Task: estimate the DFT (r2SCAN) result for the (010) surface of AlPON2 (C2/c, #15).
Answer: ionization potential (IP) 5.7 eV

Task: estimate the DFT (r2SCAN) result for the (01-15) surface of Mn2Co3 (R-3m, #166).
Answer: surface formation energy 2.3 J/m^2

Task: estimate the DFT (r2SCAN) result for YGaO2 (P3m1, #156).
Answer: volume 14 Å³ per atom

Q: What does DFT (r2SCAN) give for the (110) surface of ZrRh4Ir (F-43m, #216) (remark: perhaps lowered by a distortion)?
A: The surface formation energy is 1.6 J/m^2.